Computed values

WMoIrAg [Pmm2, orthorhombic], point defect Mo_W⁰ (next to 6 Ag, 2 Ir and 4 W), 32-atom cell, chemical potentials of the pure elements by PET-OMat-S (machine-learned potential) -> ΔEf -0.27 eV
Ba2SnTe3 [P-3m1, trigonal], point defect Li_i⁰, 24-atom cell, chemical potentials of the pure elements by SCAN (remark: doubtful: it includes the strain energy of another functional's geometry) -> ΔEf -0.12 eV
Fe7Co [Pmmm, orthorhombic], point defect V_Fe⁰ (site 1 of 5), 32-site supercell, μ_Co at the Co-rich limit by DFT (r2SCAN) -> ΔEf 1.88 eV
Ti4GeSb7 [Pm, monoclinic], point defect V_Ti⁰ (site 4 of 4), 24-atom cell, chemical potentials of the pure elements by MACE-MPA-0 (machine-learned potential) -> ΔEf 1.95 eV
HfW2TiO8 [Imm2, orthorhombic], point defect V_W⁰ (site 1 of 2), 36-atom cell, chemical potentials of the pure elements by DFT (r2SCAN) -> ΔEf -0.46 eV
La2CuZn4Al3 [P-4m2, tetragonal], point defect La_Zn⁰ (site 3 of 3), 30-atom cell, chemical potentials of the pure elements by r²SCAN+SOC (remark: doubtful: it includes the strain energy of another functional's geometry) -> ΔEf 1.46 eV
AgBi3O4Br2 [Amm2], neutral Br vacancy (20-fold site), 30-atom cell, from the pure elements by SCAN+rVV10 (remark: doubtful: it includes the strain energy of another functional's geometry) -> ΔEf 3.50 eV
Hf2RuAl3 [R-3m], neutral Hf vacancy, 24-atom cell, from the pure elements by hybrid DFT (HSE06) (remark: doubtful: it includes the strain energy of another functional's geometry) -> ΔEf 3.02 eV
Ba2Ti2O5 [P4/mmm, tetragonal], point defect Ti_i⁰, 36-atom cell, chemical potentials of the pure elements by DFT-PBEsol -> ΔEf 4.18 eV
Mg3La3Ir2Au [P31m, trigonal], point defect Mg_Ir⁰, 27-atom cell, chemical potentials of the pure elements by hybrid DFT (HSE06) (remark: doubtful: it includes the strain energy of another functional's geometry) -> ΔEf 2.32 eV
Cd7ZnSeTe7 [R3m, rhombohedral], point defect V_Cd⁰ (site 3 of 7), 48-atom cell, chemical potentials of the pure elements by r²SCAN+SOC (remark: doubtful: it includes the strain energy of another functional's geometry) -> ΔEf 2.57 eV
CdHg2Zn3S6 [P3m1, trigonal], point defect V_S⁰ (next to 1 Hg and 3 Zn), 48-atom cell, chemical potentials of the pure elements by r²SCAN+D3(BJ) -> ΔEf 2.43 eV